Relaxed structures from a DFT study of these cases:
- Ag on Rh's site in RhSi (Pnma)
- Ag on Si's site in RhSi (Pnma)
- interstitial Ag in RhSi (Pnma)
- an added Ag atom in RhSi (Pnma)
- dissolved Ag in RhSi (Pnma)
- Ag migration by the interstitial mechanism in RhSi (Pnma)
- Ag migration by the vacancy mechanism in RhSi (Pnma)

They can include metastable forms and reference structures, such as a clean host or a free molecule. Learned potentials proposed many of the starting structures, and made any amorphous part.

The perfect supercell (48 Rh and 48 Si atoms), relaxed in r2SCAN:
96
Lattice="0 9.2753 6.376 0 -9.2753 6.376 11.0894 0 -6.376" pbc="T T T"
Si 10.066 -0.773 -3.551
Si 10.066 2.319 -3.551
Si 6.56 0.773 -2.826
Rh 8.302 -3.865 -1.897
Rh 8.302 -0.773 -1.897
Rh 8.302 2.318 -1.897
Rh 11.074 -6.957 -1.292
Rh 11.074 -3.865 -1.292
Rh 5.529 -0.773 -1.292
Rh 11.074 -0.773 -1.292
Rh 5.529 2.319 -1.292
Rh 11.074 2.319 -1.292
Rh 11.074 5.41 -1.292
Si 9.332 -5.411 -0.363
Si 3.788 -2.319 -0.363
Si 9.332 -2.319 -0.363
Si 3.788 0.773 -0.363
Si 9.332 0.773 -0.363
Si 9.332 3.864 -0.363
Si 9.332 6.956 -0.363
Si 7.294 -3.865 0.362
Si 1.749 -0.773 0.362
Si 7.294 -0.773 0.362
Si 7.294 2.318 0.362
Si 7.294 5.41 0.362
Rh 5.552 -5.411 1.291
Rh 5.552 -2.319 1.291
Rh 0.008 0.773 1.291
Rh 5.552 0.773 1.291
Rh 5.553 3.864 1.291
Rh 8.325 -8.503 1.896
Rh 8.325 -5.411 1.896
Rh 2.78 -2.319 1.896
Rh 8.325 -2.319 1.896
Rh 2.78 0.773 1.896
Rh 8.325 0.773 1.896
Rh 2.78 3.864 1.896
Rh 8.325 3.864 1.896
Rh 8.325 6.956 1.896
Si 4.522 -6.957 2.825
Si 4.522 -3.865 2.825
Si 10.066 -3.865 2.825
Si 4.522 -0.773 2.825
Si 10.066 -0.773 2.825
Si 4.522 2.319 2.825
Si 10.066 2.319 2.825
Si 4.522 5.41 2.825
Si 10.066 5.41 2.825
Si 1.015 -5.411 3.55
Si 6.56 -5.411 3.55
Si 1.015 -2.319 3.55
Si 6.56 -2.319 3.55
Si 1.015 0.773 3.55
Si 6.56 0.773 3.55
Si 1.015 3.865 3.55
Si 6.56 3.865 3.55
Si 6.56 6.956 3.55
Rh 2.757 -6.957 4.479
Rh 2.757 -3.865 4.479
Rh 8.302 -3.865 4.479
Rh 2.757 -0.773 4.479
Rh 8.302 -0.773 4.479
Rh 2.757 2.319 4.479
Rh 8.302 2.319 4.479
Rh 2.757 5.41 4.479
Rh 2.757 8.502 4.479
Rh 5.529 -3.865 5.084
Rh 5.529 -0.773 5.084
Rh 11.074 -0.773 5.084
Rh 5.529 2.319 5.084
Rh 5.529 5.41 5.084
Si 3.788 -5.411 6.013
Si 3.788 -2.319 6.013
Si 3.788 0.773 6.013
Si 9.332 0.773 6.013
Si 3.788 3.865 6.013
Si 1.749 -6.957 6.738
Si 1.749 -3.865 6.738
Si 1.75 -0.773 6.738
Si 7.294 -0.773 6.738
Si 1.749 2.319 6.738
Si 7.294 2.319 6.738
Si 1.749 5.41 6.738
Rh 0.008 -5.411 7.667
Rh 0.008 -2.319 7.667
Rh 5.552 -2.319 7.667
Rh 0.008 0.773 7.667
Rh 5.552 0.773 7.667
Rh 0.008 3.865 7.667
Rh 0.008 6.956 7.667
Rh 2.78 -2.319 8.272
Rh 2.78 0.773 8.272
Rh 2.78 3.865 8.272
Si 4.522 -0.773 9.201
Si 1.015 -2.319 9.926
Si 1.015 0.773 9.927
